Compound, Space group, Theory, Calculated energy band gap [eV]
Sr2Pd3O8, R-3m, DFT-HSE06, 2.34
Co4NiIr3, C2/m, DFT-r2SCAN, 0.00
MgInUCl6, P-31c, DFT-HSE06, 3.05
Ba3YZr2O9, P-3m1, DFT-HSE06, 0.00